We ran DFT (PBEsol) on ZnAlNO (space group Pca21, #29) and found that its static dielectric constant is 9.2.
We ran DFT (PBEsol) on MgCd5S6 (magnesium cadmium sulfide) (space group R3, #146) and found that its static dielectric constant is 9.0.
When CsKBr2 (cesium potassium bromide) (space group R-3m, #166) is calculated with DFT (PBEsol), the static dielectric constant is 5.7.
We ran r2SCAN+D3(BJ)-ATM on Li2TiCl6 (lithium titanium chloride) (space group R-3, #148) and found that its static dielectric constant is 9.1.
We ran DFT (PBEsol) on BeCdO2 (beryllium cadmium oxide) (space group Pmc21, #26) (remark: doubtful) and found that its static dielectric constant is 11.3.
When LaAsS2 (space group Cm, #8) is calculated with DFT (r2SCAN) (remark: doubtful), the static dielectric constant is 12.6.
We ran DFT (PBEsol) on Lu5ScWO12 (lutetium scandium tungsten oxide) (space group P1, #1) and found that its static dielectric constant is 24.5.
We ran DFT (PBEsol) on Lu2S2Se (space group Immm) and found that its static dielectric constant is 15.3.
We ran DFT (r2SCAN) on KNaBa2Br6 (potassium sodium barium bromide) (space group R3, #146) (under biaxial strain of -0.75% in the (0001) plane) and found that its static dielectric constant is 5.8.
We ran DFT (PBEsol) on Ca3Al2GaSi2NbO14 (space group C2, #5) and found that its static dielectric constant is 21.8.
When BaO4Br2 (space group Ccce, #68) is calculated with r2SCAN+D3(BJ)-ATM, the static dielectric constant is 6.3.
We ran DFT (r2SCAN) on MgBe3H4F4 (space group C2, #5) and found that its static dielectric constant is 3.8.
We ran DFT (PBEsol) on Hf3PbO8 (space group I-42m) and found that its static dielectric constant is 103.3.
When RbCa2Cl5 (rubidium calcium chloride) (space group Immm, #71) (at a pressure of 1.5 GPa) is calculated with DFT (r2SCAN), the static dielectric constant is 7.0.
When Ca3AlGa2Si2NbO14 (space group C2, #5) (uniaxially strained by +1% along [100]) is calculated with DFT (PBEsol), the static dielectric constant is 26.5.
When NaCaCdInBr6 (space group R3, #146) is calculated with DFT (r2SCAN), the static dielectric constant is 11.3.
When LiCl (lithium chloride) (space group P63/mmc, #194) is calculated with DFT (PBEsol), the static dielectric constant is 10.0. Experimentally, LiCl (Fm-3m) has a static permittivity of 11.05 (298 K, at 2 MHz).
We ran DFT (PBEsol) on Ca4AsSe2Cl (space group I4/mmm, #139) (remark: doubtful) and found that its static dielectric constant is 13.2.
When MgLi2SiTe4 (space group I-42m, #121) (uniaxially strained by +2% along [100], zero transverse strain) is calculated with DFT (r2SCAN), the static dielectric constant is 7.8.
When LiCu3TiTe4 (lithium copper titanium telluride) (space group P-43m, #215) (under biaxial strain of +3% in the (111) plane) is calculated with DFT (PBEsol), the static dielectric constant is 10.8.
We ran DFT (r2SCAN) on antifluorite Mg2C (under biaxial strain of +3% in the (001) plane) and found that its static dielectric constant is 17.4.
We ran DFT (LDA) on Cs2Sn2O3 (cesium tin oxide) (space group R-3m, #166) (remark: doubtful) and found that its static dielectric constant is 10.2.
When CsKRb2Li4Te4 (space group I4mm) (-1.5% biaxial strain in the (001) plane) is calculated with DFT (PBEsol), the static dielectric constant is 8.5.
We ran DFT (r2SCAN) on CdBe2S2Se (space group Imm2) (+1.6% uniaxial strain along [100]) and found that its static dielectric constant is 8.9.